| crystal | case | theory | remark | core-level Hf 4f7/2 binding-energy shift (relative to the substrate's own line) [eV] | final-state (screening) part of the Hf 4f7/2 shift (relative to the substrate's own line) [eV] |
|---|---|---|---|---|---|
| fluorinated monoclinic HfO2(-111), with 18.3 F per nm² | surface Hf atom (bonded to 4 F and 4 O; 2.2 Å below the adsorbate-free surface's top heavy atom) beside intact adsorbed Mo(CO)6, coverage 0.76 per nm² | r2SCAN ΔSCF on r2SCAN+rVV10 geometries | its lab check passed, but had no case like this; the surface is metastable, as it has a lower form; a bond of the surface opens; less sure, as electrons probably drifted into a level that the hole pulls down; less sure for a transition metal in a compound | 0.98 | 0.33 |